DFT results

formula	case	method	remark	chemical shift of the O K absorption edge onset vs. the same atom with the defect absent [eV]	E$_{centroid}$(with defect) − E$_{centroid}$(without defect) for the same atom's O K-edge absorption [eV]
InGaZnO$_{4}$ (amorphous, quench rate = 270 K/ps)	O atom (neighbours Ga at 1.84 Å (which has 4 O), Ga at 1.92 Å (4 O), In at 2.24 Å (5 O), In at 2.46 Å (6 O); 3.13 Å from the defect) at an O vacancy (charge +2; the missing O was bonded to 1 In, 1 Ga and 1 Zn; nearest metals Zn at 1.7 Å, In at 2.1 Å, Ga at 2.9 Å, Zn at 3.2 Å and Zn at 3.5 Å)	LAK with a full core hole on r2SCAN geometries	such values missed their lab check; a learned potential made the glass; includes a lasting rearrangement of the glass	-0.11	0.14